Calculations on the (010) surface of Ba2InPbP (P21/m) (9.5 Å film) with BEEF-vdW (remark: doubtful: the gap is so narrow that the bands may be crossed or inverted) yield a calculated lowest direct band-gap energy E_dir of 0.061 eV.
Calculations on Sn4Cd2Te3S3 (Amm2) with optB86b-vdW (remark: doubtful: it includes the strain energy of another functional's geometry) yield a ΔE_mix vs. I4/mmm Sn2CdS3 and I4/mmm Sn2CdTe3 of 62.15 meV/atom.
Calculations on the (11-20) face of La2AsTe (R-3m) (d_slab = 11.0 Å) with PBEsol yield an E_surf of 1.02 J/m².
Calculations on SrAuZn2Ge (Fmm2) with r2SCAN-L yield a density of states within about 0.4 eV of the Fermi energy of 0.309 states/eV per atom.
With SevenNet-l3i5 (machine-learned potential), we obtain for Co6HfZr2Si6 (I4/mmm) a polycrystalline shear modulus in the Voigt-Reuss-Hill approximation of 61.49 GPa, a Young's modulus E in the Hill approximation of 166.4 GPa, a C11 of 238.5 GPa, a C12 of 164.3 GPa, a C13 of 151.4 GPa and a C33 of 288.8 GPa.
Calculations on the (10-10) surface of La3Rh2PtSn3 (P-62m) (6.5 Å film) with r2SCAN yield a mean NN distance of 2.809 angstrom, an extent of the slab's atomic coordinates along the surface normal of 5.180 angstrom and a shortest nearest-neighbor distance of 2.660 angstrom.
With PBEsol+DMFT, we obtain for the point defect Au_Co in Mn2CoGe (F-43m) (sublattice concentration 1/8) a maximum long-time d-shell magnetic moment in the paramagnetic phase of 3.343 μB and a largest instantaneous d-electron local moment of 3.541 μB.
With PBEsol, we obtain for the point defect Au_Pt (4-fold site) in La2CoPt3Ge4 (C222) (sublattice concentration 1/9) a substitution energy of 0.95 eV.
With r2SCAN, we obtain for a neutral Fe vacancy (next to 4 Fe, 3 Ga and 1 Ir) in Fe6IrGa (R-3m) (32-atom cell, from the pure elements) a defect formation energy of 1.42 eV.
Calculations on the (110) face of V2Ir3Al (P4/mmm) (d_slab = 5.9 Å) with HSE06 yield an E_vac − E_F of 4.92 eV.
With r2SCAN, we obtain for PtNi3 (C2/m) a magnetic moment of 0.62 Bohr magnetons per atom. When Ni0.75Pt0.25 (alloy) is measured, the saturation moment per atom is 0.44 μB.
Calculations on Mn12Co4Al15Ge (I4mm) with r2SCAN yield a unit-cell parameter a of 5.494 angstrom and a lattice constant c of 27.36 angstrom.